Computed values

Q: What does r2SCAN+rVV10 give for VC10N2H8F3 (space group No. 23)?
A: The energy above hull is 182 meV/atom, the cohesive energy is 5.26 eV/atom and the density is 1.89 g/cm³.

Q: What does r²SCAN give for GaInPt6 (space group No. 123)?
A: The absorption of a small sphere in water (400 to 700 nm) is 10 μm²/μm³ and the absorption of a small sphere in water (700 to 1350 nm) is 3.6 μm²/μm³.